According to HISS, N substituting for O near the a-Al₂O₃/a-InGa₃Zn₂O₈ interface (interface 1, depth 6.3 Å into a-InGa₃Zn₂O₈, CN(Ga) = 1, CN(In) = 2, CN(Zn) = 1) (remark: one site in one model; a metastable level in HSE06; the glass itself may hold the carrier; includes a wider rearrangement of the stack; not converged with the cell's size; an unsure charge correction; its depth differs with its charge; the same calculation in HSE06 missed its lab check) has an E(+3/+2) − E_V, with E_V of amorphous InGa₃Zn₂O₈ of 3.73 eV.
According to HISS, Mg substituting for Ga near the a-HfO₂/a-InGa₃Zn₂O₈ interface (2.9 Å into the a-InGa₃Zn₂O₈ from interface 1) (remark: one site in one model; involves a charge at which the stack's own anions bond to each other; the same calculation in HSE06 missed its lab check) has an E(+1/0) − E_V, with E_V of amorphous InGa₃Zn₂O₈ of 2.10 eV.